Formula & Space group & Case & Theory & Result \\
\hline
Cu-Sn compound CuSn2 & - & (001)-oriented film, about 12 Å thick, with In for the outermost Sn & r2SCAN & density of states N(E) averaged over approximately E_F ± 0.2 eV 0.481 states/eV per atom \\
V4AgTe8 & F-43m & (001) surface, 5.4 Å film & r2SCAN & surface formation energy 0.32 J m⁻² \\